First-principles data

Calculations on F diffusion along the (11-21)[1-100] symmetric tilt grain boundary in hcp Ru with r2SCAN (remark: this method missed its lab check) yield a migration barrier of the pair of substitutional F and a vacancy on Ru sites (along [1-100]) of 1.93 eV, a migration barrier of the pair of substitutional F and a vacancy on Ru sites (along [11-2-6]) of 1.97 eV, a migration barrier of the interstitial F (along [1-100]) of 0.82 eV and a migration barrier of the interstitial F (along [11-2-6]) of 0.82 eV.